DFT results

Task: estimate the DFT-PBEsol result for antipolar orthorhombic (Pbca) ZrO2 (clamped to the polar phase's (101) plane at +3% biaxial strain, in its own lowest orientation) (remark: not checked against measurements).
Answer: energy relative to the polar Pca21 film -4.8 meV per formula unit

Task: estimate the HSE06 on r2SCAN+rVV10 geometries result for non-polar orthorhombic HfO2 (space group Pbcn) doped with 6.25 cat.% Gd and charge-balanced by oxygen vacancies on 1.56% of oxygen sites (clamped to the polar phase's (111) plane at +3% biaxial strain, in its own lowest orientation, one quasi-random Hf30Gd2O63 cell) (remark: not checked against measurements).
Answer: energy relative to the polar Pca21 film 5.4 meV per formula unit

Q: What does DFT-PBEsol give for La-doped tetragonal (P42/nmc) Hf0.5Zr0.5O2 with La on 12.5% of cation sites and compensating vacancies on 3.12% of O sites (clamped to the polar phase's (001) plane at +2% biaxial strain, in its own lowest orientation, one quasi-random Hf14Zr14La4O62 cell) (remark: the same calculation in r2SCAN+rVV10 missed its lab check; the polar phase is strongly distorted; the tetragonal cell is distorted, and is tetragonal only on average)?
A: The energy relative to the polar Pca21 film is -0.2 meV per formula unit.

Task: estimate the HSE06 on r2SCAN+rVV10 geometries result for polar o-HfO2 with 6.25% of the cations replaced by In and 1.56% of the O sites left vacant as compensation (clamped to the polar phase's (111) plane at -2% biaxial strain, in its own lowest orientation, one quasi-random Hf30In2O63 cell) (remark: not checked against measurements).
Answer: energy relative to the polar Pca21 film -0.2 meV per formula unit

Q: What does DFT (LDA) give for La-doped antipolar orthorhombic Pbca ZrO2 with 6.25% La on the cation sites and 1.56% charge-compensating O vacancies on the O sites (clamped to the polar phase's (111) plane at 0% biaxial strain, in its own lowest orientation, one quasi-random Zr30La2O63 cell) (remark: not checked against measurements)?
A: The energy relative to the polar Pca21 film is -6.5 meV per formula unit.

Task: estimate the DFT (r2SCAN) result for the P21/c monoclinic phase of ZrO2 with Ga dopants at 6.25% of cation sites and charge-neutralizing O vacancies at 1.56% of sites (clamped to the polar phase's (111) plane at +2% biaxial strain, in its own lowest orientation, one quasi-random Zr30Ga2O63 cell) (remark: not checked against measurements).
Answer: energy relative to the polar Pca21 film 4.2 meV per formula unit

Q: What does DFT-PBEsol give for Sc-doped tetragonal (P42/nmc) HfO2 with Sc on 6.25% of cation sites and compensating vacancies on 1.56% of O sites (clamped to the polar phase's (111) plane at -1% biaxial strain, in its own lowest orientation, one quasi-random Hf30Sc2O63 cell) (remark: the same calculation in r2SCAN+rVV10 missed its lab check; the tetragonal cell is distorted, and is tetragonal only on average)?
A: The energy relative to the polar Pca21 film is 37.1 meV per formula unit.

Task: estimate the DFT (r2SCAN) result for La-doped antipolar orthorhombic Pbca ZrO2 with 12.5% La on the cation sites and 3.12% charge-compensating O vacancies on the O sites (clamped to the polar phase's (111) plane at 0% biaxial strain, in its own lowest orientation, one quasi-random Zr28La4O62 cell) (remark: not checked against measurements; the polar phase is strongly distorted).
Answer: energy relative to the polar Pca21 film 3.3 meV per formula unit

Task: estimate the r2SCAN+rVV10 result for tetragonal (P42/nmc) HfO2 with Ca on 6.25% of the cation sites and compensating vacancies on 3.12% of the O sites (clamped to the polar phase's (111) plane at -2% biaxial strain, in its own lowest orientation, one quasi-random Hf30Ca2O62 cell) (remark: this method missed its lab check; the tetragonal cell is distorted, and is tetragonal only on average).
Answer: energy relative to the polar Pca21 film -38.6 meV per formula unit

Task: estimate the DFT (r2SCAN) result for antipolar orthorhombic Pbca Hf0.5Zr0.5O2 (clamped to the polar phase's (011) plane at -2% biaxial strain, in its own lowest orientation, one quasi-random Hf16Zr16O64 cell) (remark: not checked against measurements).
Answer: energy relative to the polar Pca21 film -17.6 meV per formula unit

Task: estimate the DFT (r2SCAN) result for Ba-doped antipolar orthorhombic Pbca Hf0.5Zr0.5O2 with 3.12% Ba on the cation sites and 1.56% charge-compensating O vacancies on the O sites (clamped to the polar phase's (111) plane at -3% biaxial strain, in its own lowest orientation, one quasi-random Zr16Hf15BaO63 cell) (remark: not checked against measurements).
Answer: energy relative to the polar Pca21 film -33.9 meV per formula unit

Task: estimate the HSE06 on r2SCAN+rVV10 geometries result for Ba-doped antipolar orthorhombic Pbca HfO2 with 6.25% Ba on the cation sites and 3.12% charge-compensating O vacancies on the O sites (clamped to the polar phase's (111) plane at +2% biaxial strain, in its own lowest orientation, one quasi-random Hf30Ba2O62 cell) (remark: not checked against measurements).
Answer: energy relative to the polar Pca21 film -11.2 meV per formula unit

Q: What does HSE06 on r2SCAN+rVV10 geometries give for La-doped tetragonal (P42/nmc) HfO2 with La on 12.5% of cation sites and compensating vacancies on 3.12% of O sites (clamped to the polar phase's (001) plane at -2% biaxial strain, in its own lowest orientation, one quasi-random Hf28La4O62 cell) (remark: the same calculation in r2SCAN+rVV10 missed its lab check; the polar phase is strongly distorted; the tetragonal cell is distorted, and is tetragonal only on average)?
A: The energy relative to the polar Pca21 film is -29.3 meV per formula unit.

Task: estimate the r2SCAN+rVV10 result for polar orthorhombic Hf0.5Zr0.5O2 (S.G. 29, Pca21), 1.56% O site vacancies, uncompensated (clamped to the polar phase's (001) plane at +2% biaxial strain, in its own lowest orientation, one quasi-random Hf16Zr16O63 cell) (remark: not checked against measurements).
Answer: energy relative to the polar Pca21 film -9.7 meV per formula unit

Task: estimate the r2SCAN+rVV10 result for aluminum and tantalum co-doped HfO2, antipolar orthorhombic phase (Pbca), at 6.25% and 6.25% of cation sites, respectively (clamped to the polar phase's (001) plane at -2% biaxial strain, in its own lowest orientation, one quasi-random Hf28Al2Ta2O64 cell) (remark: not checked against measurements).
Answer: energy relative to the polar Pca21 film -17.8 meV per formula unit

Q: What does DFT (LDA) give for antipolar orthorhombic (Pbca) Hf0.5Zr0.5O2 with Ga on 12.5% of the cation sites and compensating vacancies on 3.12% of the O sites (clamped to the polar phase's (111) plane at +2% biaxial strain, in its own lowest orientation, one quasi-random Hf14Zr14Ga4O62 cell) (remark: not checked against measurements; the polar phase is strongly distorted)?
A: The energy relative to the polar Pca21 film is 35.8 meV per formula unit.

Q: What does DFT-PBEsol give for antipolar orthorhombic (Pbca) HfO2 with Gd on 12.5% of the cation sites and compensating vacancies on 3.12% of the O sites (clamped to the polar phase's (001) plane at 0% biaxial strain, in its own lowest orientation, one quasi-random Hf28Gd4O62 cell) (remark: not checked against measurements)?
A: The energy relative to the polar Pca21 film is -1.6 meV per formula unit.

Task: estimate the HSE06 on r2SCAN+rVV10 geometries result for tetragonal (P42/nmc) ZrO2 with Ti on 12.5% of the cation sites (clamped to the polar phase's (111) plane at 0% biaxial strain, in its own lowest orientation, one quasi-random Zr28Ti4O64 cell) (remark: the same calculation in r2SCAN+rVV10 missed its lab check).
Answer: energy relative to the polar Pca21 film 4.1 meV per formula unit